DFT results

At the vdW-DF3-opt2 level, P substituting for C (next to 3 Ta and 3 V) in TaNbVC2 [R3m] (1 in 14) shows a density of states within about 0.4 eV of the Fermi level of 0.488 states/eV per atom.
At the optB88-vdW level, InSc2YC [P4/mmm] shows a density of states within about 0.4 eV of the Fermi level of 0.367 states/eV per atom.
According to PBEsol, a neutral vacancy on the Mg sublattice (VMg) in AlZn3Mg2 [R-3m] (24-atom simulation cell) has a density of states within about 0.4 eV of the Fermi level of 0.319 states/eV per atom.
At the PBEsol level, Ag replacing Pt (AgPt) (9-fold site) in NiPt2HfSi4 [Pm] (substitution level 1/8) shows a density of states within about 0.4 eV of the Fermi level of 0.364 states/eV per atom.
According to PBEsol, ordered CaAu2In0.5Al1.5 [P-4m2] has a density of states within about 0.4 eV of the Fermi level of 0.412 states/eV per atom.
At the r2SCAN+D3(BJ) level, O replacing C (OC) in rock-salt ThC (substitution level 1/16) shows a density of states within about 0.4 eV of the Fermi level of 0.413 states/eV per atom.
At the HSE06 level, Ag replacing Bi (AgBi) (site 1 of 2) in monoclinic BiBaO3 [C2/m] (substitution level 1/6) shows a density of states within about 0.4 eV of the Fermi level of 0.071 states/eV per atom.
At the r2SCAN+SOC level, W replacing Zr (WZr) in SnPt6Zr [P4/mmm] (substitution level 1/4) shows a density of states within about 0.4 eV of the Fermi level of 0.413 states/eV per atom.
According to BEEF-vdW, Zn4AuZr [P6/mmm] has a density of states within about 0.4 eV of the Fermi level of 0.413 states/eV per atom.
According to BEEF-vdW, a neutral H interstitial (H_i) in ordered SrZn2Ge0.5Si1.5 [P-4m2] (30-atom simulation cell) has a density of states within about 0.4 eV of the Fermi level of 0.194 states/eV per atom.
At the PBEsol level, Sb substituting for Te (10-fold site) in SmTl9Te6 [I4/m] (16.7% Sb) shows a density of states within about 0.4 eV of the Fermi level of 0.841 states/eV per atom, a spin polarisation near the Fermi level of 56.52 %, a net spin moment of the cell of 5.357 μB and a largest spin moment on one atom of 5.411 μB.
According to HSE06, Sb replacing P (SbP) (site 3 of 3) in Ni4La2GeP3 [Cmm2] (substitution level 1/9) has a density of states within about 0.4 eV of the Fermi level of 0.292 states/eV per atom.